bct carbon(101) surface (space group I4/mmm), H-passivated thin film, t = 8.6 Å | r2SCAN+D4 | IP 3.09 eV
BN (boron nitride), Ge_N defect in a sheet, 1 out of 16 | TPSS | IP 5.20 eV
beta-gallium(III) oxide(100) surface (space group C2/m), t_film = 6.0 Å | PBE+D3 | IP 7.01 eV
Ge1 N4 Si2(010) surface (space group P2_1/m), t_film = 4.5 Å | HSE06@PBE | IP 6.78 eV
α-HGaO2(010) surface (space group Pnma), t_film = 7.4 Å | HSE06@PBE | IP 8.03 eV
Mg3P2 (magnesium phosphide) (space group Pn-3m), (111)-oriented surface, t_film = 13.8 Å | DFT-r2SCAN | IP 4.28 eV
monoclinic sodium hydroxide(010) surface, t_film = 8.4 Å | r2SCAN+D3(BJ) | IP 4.45 eV
F1 H3 Na4(110) surface (space group P4/mmm), t_film = 9.6 Å | DFT-PBE | IP 4.32 eV